Simulation summary

When LiScN2Br2 [P2_1/c, #14] is calculated with DFT (PBEsol), the mean Br-site bond distance (CN = 3) is 2.681 Å.